{"formula": "trigonal Pb3Se2Te", "sg": "P-3m1, trigonal", "case": "+1.5% (0001) biaxial strain, out-of-plane dimension fixed", "xc": "DFT (PBEsol)", "calculated smallest direct gap [eV]": 0.411}